Calculated properties

Ti2PbSrO6 in Fm-3m by MACE-MPA-0 (machine-learned potential) (remark: doubtful: the cell and its end members may not have kept one structure) → formation energy referenced to the Pm-3m phases of SrTiO3 and PbTiO3 -11.32 meV/atom